According to LAK ΔSCF on r2SCAN geometries, a Ga atom (with a share of the trapped electrons; neighbours O at 1.91, 1.93 and 1.94 Å; nearest metal Ga at 2.65 Å; 1.49 Å from the defect) at an O vacancy (charge 0; the missing O was bonded to 2 Ga and 1 Zn; nearest metals Ga at 1.4 Å, Ga at 1.5 Å, Zn at 2.1 Å, Zn at 3.1 Å and Ga at 3.1 Å) in Ga-Zn-O in the amorphous phase (Ga:Zn at. ratio 2:1) (remark: not checked against measurements; a learned potential made the glass) has a Ga 2p XPS binding energy shift vs. the mean over Ga atoms in the defect-free film of -0.03 eV.

According to HSE06 ΔSCF on r2SCAN geometries, a Ga atom (with a share of the trapped electrons; neighbours O at 1.89, 1.91 and 1.96 Å; nearest metal Ga at 2.50 Å; 1.57 Å from the defect) at an O vacancy (charge 0; the missing O was bonded to 3 Ga; nearest metals Ga at 1.6 Å, Ga at 1.6 Å, Ga at 2.9 Å, Zn at 3.7 Å and Ga at 3.7 Å) in Ga-Zn-O in the amorphous phase (Ga:Zn at. ratio 5:1) (remark: not checked against measurements; a learned potential made the glass) has a Ga 2p XPS binding energy shift vs. the mean over Ga atoms in the defect-free film of -0.97 eV.